Simulation summary

S (#221), +0.5% uniaxial deformation along [111] / AM05 (remark: doubtful: the k-mesh, or the interpolation on it, may be too coarse) / strain energy Es -0.126 meV per atom / uniaxial stress (tension positive) -0.195 GPa
Cl2Cr2OSe (#25), lattice fixed to that of Cr2OSeBr2 / rev-vdW-DF2 / magnetization M 1.00 μ_B/atom